Calculated properties

Task: estimate the MGGAC result for face-centered tetragonal In.
Answer: resistivity times mean free path, ρλ (in the basal plane) 7.371 10⁻¹⁶ Ω m² and resistivity times mean free path, ρλ (along c) 6.917 10⁻¹⁶ Ω m²